Simulation summary

crystal	symmetry	functional	remark	E_form [eV/atom]
Cu₃GaLa₂O₆	C2/m	r²SCAN-L	doubtful: it includes the strain energy of another functional's geometry	-2.05
NaPSr	F4̄3m	PBEsol+D3	-	-0.84